Computed values

According to r2SCAN+rVV10, Bi5Al3Br12 (bismuth aluminum bromide) (R-3c) has a volume of 33.5 Å³/atom.
At the r2SCAN level, EuInN (europium indium nitride) (P4/nmm) shows a magnetic polarization J of 1.35 T and a spin polarisation at the Fermi level of 84 %.
According to r2SCAN, NpSiH (Cmcm) has a (ρλ)_max (worst transport axis) of 52.5 ×10⁻¹⁶ Ω m² and a charge-current spin polarization Pj of 17 %.
At the r2SCAN level, intermetallic Ta2VMn3 (P4/mmm) shows a theoretical energy gap of 0.00 eV.